First-principles data

With r2SCAN+rVV10, we obtain for RuCpEt(CO)2 adsorbed on Si(100)-(2×1), with one OH and one H on each dimer, and every OH on the same side of the row (coverage 0.85 per nm², intact) a Bader charge on the adsorbate (net, positive for electron loss) of 0.01 e and a ΔE_vac on adsorption of -0.43 eV.
Calculations on SiH(CH3)3 adsorbed on Ru(0001) with an Si precoverage of 11.8 nm⁻² (1.02 nm² cell) with rev-vdW-DF2 (remark: the surface itself rearranges; the layer rearranges into a lower form than its reference) yield a Bader charge on the adsorbate (net) of 0.00 e, a change in surface work function after adsorption of -0.51 eV and a largest harmonic frequency of the adsorbed species of 3015 cm⁻¹.
With r2SCAN+rVV10, we obtain for H2O2 adsorbate on hexagonal La2O3(0001) bearing 10.0 OH per nm² from hydroxylation (coverage 0.83 per nm², intact) (remark: one of several forms of this termination; the surface is metastable, as it has a lower form) a Bader charge on the adsorbate (net, positive for electron loss) of -0.09 e and a ΔE_vac on adsorption of 0.42 eV.
With rev-vdW-DF2, we obtain for CH3CH(CH3)OH on Mo(110) with preadsorbed ethylbenzene (1.7 molecules/nm²) (1.75 nm² cell, PhEt: ethylbenzene) (remark: the search may have missed a lower arrangement of the layer) a Bader charge on the adsorbate (net) of -0.10 e, a change in surface work function after adsorption of -0.21 eV and a largest harmonic frequency of the adsorbed species of 3213 cm⁻¹.
Calculations on TaI adsorbed on N-terminated ε-TaN(10-11) with rev-vdW-DF2 yield a Bader charge on the adsorbate (net) of 0.68 e, a work function shift on adsorption at 1 adsorbate per 1.12 nm² of 0.41 eV and a largest harmonic frequency of the adsorbed species of 226 cm⁻¹.
Calculations on XeF2 adsorbed on α-cristobalite SiO2(101) with 4.9 single silanols per nm² (coverage 0.61 per nm², intact) with r2SCAN+rVV10 (remark: at best metastable, as a reacted form is lower in r2SCAN+rVV10) yield a Bader charge on the adsorbate (net, positive for electron loss) of 0.02 e and a ΔE_vac on adsorption of -0.27 eV.
Calculations on Ti(N(CH3)2)2(HCl)(NH2)Cl adsorbed on N/Ti-terminated TiN(100) with rev-vdW-DF2 yield a Bader charge on the adsorbate (net) of -0.72 e, a work function shift on adsorption at 1 adsorbate per 1.34 nm² of 0.06 eV and a largest harmonic frequency of the adsorbed species of 3462 cm⁻¹.
Calculations on CH4-adsorbed hydroxylated m-ZrO2 (-111) surface, 4.5 bridging OH groups/nm² (coverage 0.75 per nm², intact) with r2SCAN+rVV10 yield a Bader charge on the adsorbate (net, positive for electron loss) of 0.00 e and a ΔE_vac on adsorption of -0.08 eV.
Calculations on adsorbed CH3N(C)CHCN(CH)CH3 on Co(0001) with rev-vdW-DF2 yield a Bader charge on the adsorbate (net) of -0.88 e, a work function shift on adsorption at 1 adsorbate per 0.85 nm² of -1.83 eV and a largest harmonic frequency of the adsorbed species of 3084 cm⁻¹.
Calculations on MoCl5 adsorbed at the fluorinated (-111) face of monoclinic HfO2, 18.3 F per square nanometre (coverage 0.76 per nm², intact) with r2SCAN+rVV10 (remark: the surface is metastable, as it has a lower form; a bond of the surface opens) yield a Bader charge on the adsorbate (net, positive for electron loss) of 0.12 e, a ΔE_vac on adsorption of -0.54 eV and an unsigned net spin moment of the adsorbate by Hirshfeld population analysis of 0.97 Bohr magnetons.
With rev-vdW-DF2, we obtain for Zn(hfac) adsorbed on Rh(111) (hfac: hexafluoroacetylacetonate) a Bader charge on the adsorbate (net) of -0.54 e, a work function shift on adsorption at 1 adsorbate per 1.57 nm² of 0.03 eV and a largest harmonic frequency of the adsorbed species of 3052 cm⁻¹.
Calculations on atomic H adsorbed on bare NiSi(010), in the setting Pnma, whose b is the shortest axis (coverage 0.89 per nm²) with r2SCAN+rVV10 (remark: the thin slab distorts; the surface is metastable, as it has a lower form) yield a Bader charge on the adsorbate (net, positive for electron loss) of -0.68 e, a Φ(with adsorbate) − Φ(without adsorbate) of 0.00 eV and an unsigned net spin moment of the adsorbate by Hirshfeld population analysis of 0.00 Bohr magnetons.
With r2SCAN+rVV10, we obtain for EtOH adsorbed on fluorinated β-Ga2O3(010), with 2.9 terminal F and 8.7 bridging F per nm² (coverage 0.73 per nm², intact) (remark: the surface is metastable, as it has a lower form) a Bader charge on the adsorbate (net, positive for electron loss) of 0.12 e and a ΔE_vac on adsorption of -0.70 eV.
With rev-vdW-DF2, we obtain for adsorbed IrH on Ir(111) a Bader charge on the adsorbate (net) of -0.08 e, a work function shift on adsorption at 1 adsorbate per 1.03 nm² of -0.04 eV and a largest harmonic frequency of the adsorbed species of 2014 cm⁻¹.
Calculations on SiMe3(NEt2) adsorbed on bare α-MoO3(010) (coverage 0.77 per nm², intact) with r2SCAN+rVV10 (remark: the gap nearly closes, so it's sensitive to the cell and method; at best metastable, as a reacted form is lower in r2SCAN+rVV10) yield a Bader charge on the adsorbate (net, positive for electron loss) of 0.56 e, a ΔE_vac on adsorption of -1.62 eV and an unsigned net spin moment of the adsorbate by Hirshfeld population analysis of 0.52 Bohr magnetons.
With r2SCAN+rVV10, we obtain for HCl adsorbed on the bare (110) facet of Cu (coverage 0.93 per nm², intact) (remark: at best metastable, as a reacted form is lower in r2SCAN+rVV10) a Bader charge on the adsorbate (net, positive for electron loss) of -0.09 e and a Φ(with adsorbate) − Φ(without adsorbate) of -0.04 eV.
Calculations on SiMe4 adsorbed on bare NiAl(110) (coverage 1.08 per nm², intact) with r2SCAN+rVV10 yield a Bader charge on the adsorbate (net, positive for electron loss) of -0.05 e and a Φ(with adsorbate) − Φ(without adsorbate) of -0.14 eV.